First-principles data

With HSE, we obtain for the EuPdP (11-20) surface (No. 194) (6.2 Å thick film) (remark: doubtful: the cells may be in different spin or electronic states, so their differences needn't come from the stated change) a work function of 3.9 eV.